amorphous SiO2 surface at a coverage of 4.1 OH per nm², Ga atom (in CH3Ga; bonded to C, and to 2 O of the surface) of the adsorbed product of the step O-H* + O-GaMe2* → (O)2GaMe* + CH4 (earlier: GaMe3 binds at O-H and loses Me as CH4), adsorbed at a surface density of 0.69 × 10¹⁴ per cm² | PBEsol ΔSCF on r2SCAN+rVV10 geometries (remark: not checked against measurements; one small patch, and a learned potential made the glass; the surface is metastable, as it has a lower form; the product may have lower forms) | shift in gallium 2p3/2 core-electron binding energy (ΔCEBE) from Ga bonded to 3 C in the free Ga(CH₃)₃ molecule 0.98 eV
InGaZnO4 (amorphous, bare surface), Ga atom (bonded to 2 C, and to O of the surface) of intact adsorbed GaEt3, adsorbed at a surface density of 0.86 × 10¹⁴ per cm² | r2SCAN ΔSCF on r2SCAN+rVV10 geometries (remark: not checked against measurements; one small patch, and a learned potential made the glass; partly dissociated, with a bond stretched by over 18%; at best metastable, as a reacted form is lower) | core-level Ga 2p3/2 binding-energy shift (relative to Ga bonded to 3 C in gaseous GaEt3) 0.22 eV | initial-state part of the Ga 2p3/2 shift (relative to Ga bonded to 3 C in gaseous GaEt3) 1.30 eV | final-state (screening) part of the Ga 2p3/2 shift (relative to Ga bonded to 3 C in gaseous GaEt3) -1.08 eV
GaN(10-10), with one OH on each top Ga and one H on each top N, surface Ga atom (bonded to O and 3 N; 1.7 Å below the surface's top heavy atom; one of 6 alike) | HSE06 ΔSCF on r2SCAN+rVV10 geometries (remark: its lab check passed, but had no case like this) | Ga 2p3/2 chemical shift referenced to the substrate's own Ga 2p3/2 line 0.13 eV
clean Ru(0001), Ga atom (in C2H6Ga; bonded to 2 C, and to 3 Ru of the surface) of the adsorbed product of the step GaMe3 → GaMe2* + Me*, adsorbed at a surface density of 0.99 × 10¹⁴ per cm² | PBEsol ΔSCF on r2SCAN+rVV10 geometries (remark: not checked against measurements; the product may have lower forms) | core-level Ga 2p3/2 binding-energy shift (relative to Ga bonded to 3 C in gaseous GaMe3, after adding the adsorbate-free surface's work function) -1.89 eV